Simulation summary

We ran HSE06 on SrAu2Zn2 in P4/nmm and found that its theoretical band gap E$_{g}$ is 0.00 eV.
When MnBPb in P21/m (spins up-up-down-down) is calculated with r²SCAN, the theoretical band gap E$_{g}$ is 0.00 eV.
We ran r²SCAN on Au$_{3}$Cu in P2$_{1}$/m and found that its theoretical band gap E$_{g}$ is 0.00 eV. Experiment gives Au3Cu (ordered L1_2, Pm-3m) a band gap of 0 eV (metallic, no gap).
We ran HSE06 on ZnTaNi$_{2}$ in P4/mmm (lattice fixed to that of MgTaNi$_{2}$) and found that its theoretical band gap E$_{g}$ is 0.00 eV.
We ran HSE03 on FeCoNi$_{3}$ in Imm2 and found that its theoretical band gap E$_{g}$ is 0.00 eV.
We ran MS1 on PbSiAs$_{2}$ in I$\bar{4}$2d (lattice fixed to that of CdSiAs$_{2}$) and found that its theoretical band gap E$_{g}$ is 0.00 eV.
We ran HSE06 on MgCd3S3Te in P3m1 (on the lattice of MgZn3S3Te) and found that its theoretical band gap E$_{g}$ is 0.90 eV.
When BaAl2In2O7 in P63/m (at 4.5 GPa) is calculated with r²SCAN, the theoretical band gap E$_{g}$ is 3.91 eV.
We ran HSE06+D3 on CS$_{2}$ (carbon bisulfide) in P4$_{2}$/mnm and found that its theoretical band gap E$_{g}$ is 4.07 eV.
We ran LDA on PbZnSSe in R3m (under 2 GPa) and found that its theoretical band gap E$_{g}$ is 0.23 eV.
When MgAu2CoC in P4/mmm is calculated with HSE06, the theoretical band gap E$_{g}$ is 0.00 eV.
We ran HSE03 on CuGaOSe in P3m1 (at 5 GPa) and found that its theoretical band gap E$_{g}$ is 0.71 eV.
When C$_{4}$H$_{4}$As$_{8}$ in P2$_{1}$/c is calculated with HSE06+D3(BJ), the theoretical band gap E$_{g}$ is 0.76 eV.
We ran DD-r²SCANH on MgB$_{2}$GeO$_{6}$ in R$\bar{3}$ and found that its theoretical band gap E$_{g}$ is 8.45 eV.
We ran HSEsol on ordered In$_{0.75}$Ga$_{0.25}$Sb in I$\bar{4}$2m (+1% uniaxial deformation along [110]) and found that its theoretical band gap E$_{g}$ is 0.16 eV.
We ran DD-r²SCANH on W$_{3}$S$_{5}$Se in P3m1 and found that its theoretical band gap E$_{g}$ is 1.30 eV.
When ZrNbSi$_{2}$Bi$_{2}$ in P4mm (-2.4% uniaxial deformation along [001]) is calculated with HSE06, the theoretical band gap E$_{g}$ is 0.00 eV.
When La$_{2}$FeHgO$_{6}$ in R$\bar{3}$ is calculated with PBEsol+DMFT, the theoretical band gap E$_{g}$ is 0.00 eV.
When Hf$_{6}$CuTe$_{2}$ in P$\bar{6}$2m is calculated with LDA, the theoretical band gap E$_{g}$ is 0.00 eV.
When Zn$_{6}$SSe$_{2}$Te$_{3}$ in Aem2 is calculated with r²SCAN, the theoretical band gap E$_{g}$ is 1.46 eV.
We ran PBEsol on Cd2SnGeSb4 in Ama2 and found that its theoretical band gap E$_{g}$ is 0.00 eV.
When C$_{16}$H$_{22}$O$_{8}$ in P$\bar{1}$ (under 1 GPa) is calculated with evGW@r²SCAN, the theoretical band gap E$_{g}$ is 6.17 eV.
When Ca$_{2}$C in Fm$\bar{3}$m is calculated with HSE06, the theoretical band gap E$_{g}$ is 0.85 eV.
We ran PBEsol on Magnéli phase V$_{9}$O$_{17}$ (-0.75% isotropic strain within the (001) plane) and found that its theoretical band gap E$_{g}$ is 0.00 eV.